Simulation summary

[transition-state theory on rev-vdW-DF2//r2SCAN+rVV10] a-SiO2 slab with 4.1 surface OH per nm², reaction O-H* + SiH2(NEt2)2 → O-SiH2(NEt2)* + HNEt2 (SiH2(NEt2)2 = bis(diethylamino)silane) at a full inhibitor layer of (dimethylamino)trimethylsilane (bound by SiMe3(NMe2) + H* → SiC3H9* + C2H7N; 2.8 per nm²), less one molecule per cell,, 10 Pa gas pressure, 1.45 nm² cell (remark: not checked against measurements; one patch of a glass that a learned potential made; the slab has a lower form; with estimated vibrations): activation energy of the reaction from the adsorbed state, from the local Arrhenius slope at 250 °C = 0.50 eV, log10[k(250 °C)/s⁻¹] for the adsorbed precursor state reacting = 6.3, log10(k_rev/s⁻¹) at 250 °C = 3.5, base-10 logarithm of the reactive sticking coefficient, 250 °C = -7.5